r²SCAN+rVV10 run on ScAuGe in P63mc finished: formation energy per atom = -0.79 eV per atom
HSE06 hybrid DFT run on GaGeSiP in R3m finished: formation energy per atom = -0.24 eV per atom
r2SCAN meta-GGA run on BaAcPdAg in Amm2, orthorhombic finished: formation energy per atom = -0.47 eV per atom
r2SCAN meta-GGA run on Pd3HgPbS2 in R-3m, rhombohedral finished: formation energy per atom = -0.41 eV per atom